mBEEF run on Ga2AlNAs2(010) surface in Cm, No. 8, 3.7 Å slab (remark: doubtful: it includes the strain energy of another functional's geometry) finished: surface energy = 0.43 J/m²
DFT-PBEsol run on SrPd4In6(001) surface in I-42m, No. 121, 10.0 Å slab finished: surface energy = 1.12 J/m²